[r²SCAN+rVV10] wurtzite cadmium selenide: mean on-site force constant Φii of Cd = 89 N/m, mean on-site force constant Φii of Se = 118 N/m
[DFT-r2SCAN] YC2 (yttrium dicarbide) [C2/m, #12]: mean on-site force constant Φii of Y = 173 N/m, mean on-site force constant Φii of C = 405 N/m
[DFT-r2SCAN] BeCdSi2P4 [I-4]: mean on-site force constant Φii of Be = 110 N/m, mean on-site force constant Φii of Cd = 128 N/m, mean on-site force constant Φii of Si = 242 N/m, mean on-site force constant Φii of P = 206 N/m
[DFT-r2SCAN] monoclinic double perovskite Sr2HoNbO6: mean on-site force constant Φii of Sr = 106 N/m, mean on-site force constant Φii of Ho = 265 N/m, mean on-site force constant Φii of Nb = 436 N/m, mean on-site force constant Φii of O = 170 N/m
[DFT-r2SCAN] ordered Cd0.8Zn0.2O [R3m, #160]: mean on-site force constant Φii of Cd = 154 N/m, mean on-site force constant Φii of Zn = 123 N/m, mean on-site force constant Φii of O = 161 N/m
[r²SCAN+rVV10] CdInSbSe [R3m, #160]: mean on-site force constant Φii of Cd = 69 N/m, mean on-site force constant Φii of In = 131 N/m, mean on-site force constant Φii of Sb = 143 N/m, mean on-site force constant Φii of Se = 97 N/m
[DFT-r2SCAN] ZrNiP2 [P4/nmm, #129]: mean on-site force constant Φii of Zr = 165 N/m, mean on-site force constant Φii of Ni = 150 N/m, mean on-site force constant Φii of P = 156 N/m
[DFT-r2SCAN] Dy5Ni2Sb [I4/mcm, #140]: mean on-site force constant Φii of Dy = 77 N/m, mean on-site force constant Φii of Ni = 56 N/m, mean on-site force constant Φii of Sb = 90 N/m
[DFT-r2SCAN] In2TiO5 (indium titanate) [Pnma, #62]: mean on-site force constant Φii of In = 226 N/m, mean on-site force constant Φii of Ti = 412 N/m, mean on-site force constant Φii of O = 202 N/m
[DFT-r2SCAN] NaY(PO4)F [C2/m]: mean on-site force constant Φii of Na = 36 N/m, mean on-site force constant Φii of Y = 250 N/m, mean on-site force constant Φii of P = 1036 N/m, mean on-site force constant Φii of O = 337 N/m, mean on-site force constant Φii of F = 100 N/m
[DFT-r2SCAN] BaAg2Sn2 [I4/mmm]: mean on-site force constant Φii of Ba = 55 N/m, mean on-site force constant Φii of Ag = 52 N/m, mean on-site force constant Φii of Sn = 90 N/m
[r²SCAN+rVV10] CuZnMnSnSe4 [I-4, #82]: mean on-site force constant Φii of Cu = 66 N/m, mean on-site force constant Φii of Zn = 88 N/m, mean on-site force constant Φii of Mn = 99 N/m, mean on-site force constant Φii of Sn = 115 N/m, mean on-site force constant Φii of Se = 107 N/m
[DFT-r2SCAN] SrCuSbOSe2 [P2_1/m, #11]: mean on-site force constant Φii of Sr = 85 N/m, mean on-site force constant Φii of Cu = 42 N/m, mean on-site force constant Φii of Sb = 169 N/m, mean on-site force constant Φii of O = 164 N/m, mean on-site force constant Φii of Se = 84 N/m
[DFT-r2SCAN] NiAs-type barium monoxide [P6_3/mmc, #194]: mean on-site force constant Φii of Ba = 100 N/m, mean on-site force constant Φii of O = 64 N/m
[DFT-r2SCAN] Sr3Ge2O7 [I4/mmm, #139]: mean on-site force constant Φii of Sr = 139 N/m, mean on-site force constant Φii of Ge = 374 N/m, mean on-site force constant Φii of O = 182 N/m
[DFT-r2SCAN] NASICON-type TlTi2(PO4)3: mean on-site force constant Φii of Tl = 36 N/m, mean on-site force constant Φii of Ti = 368 N/m, mean on-site force constant Φii of P = 962 N/m, mean on-site force constant Φii of O = 342 N/m
[r²SCAN+U] Co(SO4)F [P-1, #2]: mean on-site force constant Φii of Co = 277 N/m, mean on-site force constant Φii of S = 1129 N/m, mean on-site force constant Φii of O = 361 N/m, mean on-site force constant Φii of F = 121 N/m
[DFT-r2SCAN] Cd2Os(CN)6 (cadmium hexacyanoosmate(II)) [P-31m, #162]: mean on-site force constant Φii of Cd = 101 N/m, mean on-site force constant Φii of Os = 632 N/m, mean on-site force constant Φii of C = 699 N/m, mean on-site force constant Φii of N = 598 N/m
[r²SCAN+rVV10] SiS [Cmc21]: mean on-site force constant Φii of Si = 271 N/m, mean on-site force constant Φii of S = 167 N/m
[r²SCAN+rVV10] ZnIr2Te4 [Fd-3m, #227]: mean on-site force constant Φii of Zn = 72 N/m, mean on-site force constant Φii of Ir = 264 N/m, mean on-site force constant Φii of Te = 180 N/m
[DFT-r2SCAN] Nb3Cr3C [Fd-3m, #227]: mean on-site force constant Φii of Nb = 240 N/m, mean on-site force constant Φii of Cr = 181 N/m, mean on-site force constant Φii of C = 270 N/m
[r²SCAN+rVV10] MnInAlTe4 [I-4]: mean on-site force constant Φii of Mn = 89 N/m, mean on-site force constant Φii of In = 116 N/m, mean on-site force constant Φii of Al = 132 N/m, mean on-site force constant Φii of Te = 103 N/m
[DFT-r2SCAN] RbCuO [I4/mmm, #139]: mean on-site force constant Φii of Rb = 38 N/m, mean on-site force constant Φii of Cu = 200 N/m, mean on-site force constant Φii of O = 187 N/m
[DFT-r2SCAN] MoZn7 [Fm-3m]: mean on-site force constant Φii of Mo = 200 N/m, mean on-site force constant Φii of Zn = 80 N/m